First-principles data

Formula, Symmetry, System, Functional, Remark, Result
Ru, P6_3/mmc, "Si–Si solute pair (both atoms on Ru lattice sites), 96-site supercell, 2.92 Å apart, on lattice sites 2.71 Å apart, sharing 4 host neighbours", PBEsol on rescaled r2SCAN geometries, "the same calculation in r2SCAN missed its lab check on indium's pairs in Cu and Ag; the interaction reaches far, so further shells and periodic images may matter", binding energy (positive for attraction) -0.119 eV
Cu, Fm-3m, "interstitial O paired with Ge substituting for Cu, 108-site supercell", RPBE on rescaled r2SCAN geometries, not checked against measurements; may not be converged with the k-mesh, binding energy E_b in the most energetically favorable arrangement identified (positive values indicate attraction) 0.017 eV
NiSi, Pnma, "arsenic–oxygen pair, where arsenic replaces silicon and oxygen is displaced from the center of a vacant nickel site,, MnP type structure, 96-site supercell, 2.89 Å apart, on lattice sites 2.39 Å apart, sharing no host neighbours, O beside 3 Si", PBEsol on rescaled r2SCAN geometries, not checked against measurements; may include binding to the vacancy beside O, binding energy (positive for attraction) 0.287 eV
Mo, Im-3m, "interstitial C paired with Mg substituting for Mo, 108-site supercell, 2.24 Å apart, sharing 4 host neighbours, C beside 5 Mo", r2SCAN, "not checked against measurements; the interaction reaches far, so further shells and periodic images may matter", binding energy (positive for attraction) 0.173 eV
NiAl, Pm-3m, "Cu_Ni–O_Ni pair (with O off-center), CsCl type structure, 108-site supercell, 4.94 Å apart, on lattice sites 4.05 Å apart, sharing no host neighbours, O beside 4 Al and 1 Ni", PBEsol on rescaled r2SCAN geometries, not checked against measurements; may include binding to the vacancy beside O, binding energy (positive for attraction) 0.009 eV